Q: What does DFT-r2SCAN give for Ti4AlC2 (Cmcm)?
A: The magnetic moment is 0.00 μB per atom.

Q: What does r2SCAN+U+rVV10 give for MnF5 (No. 4)?
A: The magnetic moment is 0.33 μB per atom.

Task: estimate the r2SCAN+rVV10 result for FeTaTe5 (No. 63).
Answer: magnetic moment 0.00 μB per atom

Q: What does r2SCAN+U give for Na7Fe3O8 (No. 2)?
A: The magnetic moment is 0.00 μB per atom.

Q: What does DFT-r2SCAN give for Ca2CePuN4 (No. 10)?
A: The magnetic moment is 0.50 μB per atom.

Q: What does DFT-r2SCAN give for NiCo2FeSe6 (No. 146)?
A: The magnetic moment is 0.30 μB per atom.

Q: What does DFT-r2SCAN give for SrScMg2 (No. 123)?
A: The magnetic moment is 0.07 μB per atom.

Task: estimate the DFT-r2SCAN result for CeCuSbH (No. 156).
Answer: magnetic moment 0.00 μB per atom